Computed values

| compound | symmetry | functional | result |
|---|---|---|---|
| CdZn2PBr3 | Pm | r2SCAN+rVV10 shifted to the HSE06 gap | zero-frequency electronic refractive index 2.16; high-frequency dielectric constant ε<sub>∞</sub> 4.65; optical constant n at 589 nm 2.26; zero-frequency electronic birefringence Δn(0) 0.027; refractive-index anisotropy at 589 nm 0.037; direct absorption edge (α = 1 μm⁻¹) 2.95 eV |
| MnPt | P4/mmm | r²SCAN | shear modulus μ 95.1 GPa; Young's modulus 243 GPa; Poisson's ratio (μ) 0.28; mass density 14.1 g/cm³; K 182 GPa; universal anisotropy index (5G_V/G<sub>R</sub> + K<sub>V</sub>/K<sub>R</sub> − 6) 0.45 |
| InScFr2F6 | Fm-3m | HSE06 | calculated bandgap 5.03 eV |
| monoclinic TiPt<sub>6</sub>Cu<sub>3</sub> | P2<sub>1</sub>/m | r²SCAN | total DOS at the Fermi energy calculated with SOC 0.55 per eV per atom; cohesive energy with SOC 5.15 eV atom⁻¹ |